Simulation summary

TiAl3 [Cmmm, No. 65], Al_Ti^0 center, supercell of 36 atoms / r2SCAN / N(E) within ~0.4 eV of E_F 0.499 states/eV per atom
GeNi2O4 [Fd-3m, No. 227] / PET-OMat-S (machine-learned potential) / atomic volume 10.3 Å³ per atom
ordered MgI1.25Br0.75 [Cm, No. 8] / PBE+D3(BJ) / heat of formation -1.49 eV per atom
ordered AlP0.25As0.75 (010) [Cm, No. 8], film thickness 9.9 Å / rSCAN / theoretical VBM–CBM gap 2.01 eV